| Crystal | Symmetry | System | Theory | Remark | Substitution energy E_sub [eV] |
|---|---|---|---|---|---|
| Hf3Ti7Ga3Sb3 | P-62m | As substituting for Sb, 1 in 6 | r²SCAN+SOC | doubtful: it includes the strain energy of another functional's geometry | -1.14 |
| Sc3S4 | P-1 | Se substituting for S (4-fold site), 1 in 16 | r²SCAN+D3(BJ)-ATM | - | 0.59 |
| titanium oxide Ti4O5 | I4/m | substitutional Ag impurity at the Ti site, 1 out of 16 | AM05 | doubtful: it includes the strain energy of another functional's geometry | 4.88 |
| tantalum molybdenum nitride TaMoN | P4/nmm | substitutional La impurity at the Ta site, 1 out of 8 | SevenNet-0 (machine-learned potential) | - | 1.33 |
| magnesium copper gallium selenide Mg2CuGaSe4 | I-42m | substitutional S impurity at the Se site, 1 out of 20 | r²SCAN+D4 | doubtful: it includes the strain energy of another functional's geometry | -0.42 |
| Mo3SnS7Te | P3m1 | substitutional Cr impurity at the Mo site (site 1 of 3), 1 out of 9 | DFT-LDA | doubtful: it includes the strain energy of another functional's geometry | 1.29 |
| strontium silver copper silicide SrAgCuSi2 | I-4m2 | substitutional Pt impurity at the Ag site, 1 out of 5 | DFT (PBEsol) | - | -1.61 |
| delta′-Ti2N | I41/amd | Zr substituting for Ti, 1 in 20 | DFT (r2SCAN) | - | 0.43 |
| lanthanum scandium bismuth oxide LaScBi2O6 | R3 | substitutional Sn impurity at the Bi site (site 2 of 2), 1 out of 6 | hybrid DFT (HSE06) | doubtful: it includes the strain energy of another functional's geometry | 0.14 |
| niobium boride Nb3B4 | C2/m | substitutional vanadium impurity at the Nb site (7-fold site), 1 out of 15 | hybrid DFT (HSE06) | - | 0.23 |
| Zn7Se5Te2 | R3m | Cl substituting for Se (site 2 of 5), 1 in 15 | r²SCAN+D3(BJ)-ATM | - | 1.32 |
| RbCl (rubidium chloride) | R3m | substitutional Ba impurity at the Rb site (site 1 of 2), 1 out of 14 | BEEF-vdW | doubtful: it includes the strain energy of another functional's geometry | 0.65 |
| 3R-copper indium oxide | - | substitutional Y impurity at the In site, 1 out of 7 | SevenNet-l3i5 (machine-learned potential) | - | -4.76 |
| Mg2SiO4 (dimagnesium silicate) | P-3m1 | substitutional Zr impurity at the Mg site (site 1 of 2), 1 out of 8 | DFT (PBEsol) | - | 2.30 |
| TiSn3SSe7 | Pm | Te substituting for Se (site 3 of 7), 1 in 14 | N12 | doubtful: it includes the strain energy of another functional's geometry | 0.49 |
| Ca2Cu4GeAs3 | C222 | substitutional Sb impurity at the As site (4-fold site), 1 out of 9 | r²SCAN+SOC | doubtful: it includes the strain energy of another functional's geometry | 0.44 |
| ZnGa2O4 (zinc gallium oxide) | I41/amd | substitutional Pd impurity at the Ga site, 1 out of 8 | DFT (r2SCAN) | - | 4.62 |
| Na3GaF6 (sodium hexafluorogallate) | R-3 | substitutional Zn impurity at the Ga site, 1 out of 4 | PET-OMat-S (machine-learned potential) | - | 3.41 |
| Si4CGe3 | P3m1 | substitutional B impurity at the C site, 1 out of 4 | hybrid DFT (HSE06) | - | -1.29 |
| hafnium zirconium tungsten carbide HfZr3WC5 | R3m | substitutional Nb impurity at the Hf site, 1 out of 4 | optPBE-vdW | doubtful: it includes the strain energy of another functional's geometry | 0.81 |
| intermetallic Pt3In2 | P63/mmc | substitutional Ge impurity at the Pt site, 1 out of 24 | hybrid DFT (HSE06) | doubtful: it includes the strain energy of another functional's geometry | 1.43 |
| Y4As3Te | Pmmm | I substituting for Te, 1 in 4 | PET-OMAD-S (machine-learned potential) | - | 0.87 |
| intermetallic Ag4Al7 | P1 | substitutional Zn impurity at the Ag site (site 2 of 4), 1 out of 12 | hybrid DFT (HSE06) | doubtful | 0.01 |
| Sc4InAlN6 | P3m1 | P substituting for N (site 1 of 6), 1 in 24 | r²SCAN+rVV10 | - | 4.07 |
| barium copper phosphide BaCu2P4 | Fddd | substitutional As impurity at the P site, 1 out of 24 | SevenNet-l3i5 (machine-learned potential) | - | 0.24 |
| intermetallic La2ScPt2 | P4/mbm | substitutional Co impurity at the Pt site, 1 out of 12 | DFT (r2SCAN) | - | 2.84 |
| D019 MoCo3 | P63/mmc | substitutional vanadium impurity at the Co site, 1 out of 18 | SevenNet-l3i5 (machine-learned potential) | - | 0.16 |
| tin zinc chromium selenide SnZnCrSe4 | Imma | substitutional Ge impurity at the Sn site, 1 out of 4 | hybrid DFT (HSE06) | - | 0.19 |
| strontium nitride SrN6 | Fddd | substitutional Si impurity at the N site (3-fold site), 1 out of 36 | MACE-MPA-0 (machine-learned potential) | - | 2.34 |
| lanthanum iridium boride LaIr4B4 | P42/n | substitutional Al impurity at the B site, 1 out of 16 | SevenNet-0 (machine-learned potential) | - | -0.60 |
| Sb4Te3 | R-3m | substitutional Hf impurity at the Sb site (6-fold site), 1 out of 16 | DFT (r2SCAN) | - | -1.57 |
| Pb7S5Se2 | C2/m | substitutional In impurity at the Pb site (site 1 of 4), 1 out of 21 | hybrid DFT (HSE06) | doubtful: it includes the strain energy of another functional's geometry | 0.74 |